Computed values

With HSE06, we obtain for BaInSbO (Pmn21) a theoretical smallest direct gap of 1.65 eV and a theoretical band-gap energy (incl. SOC) of 1.54 eV.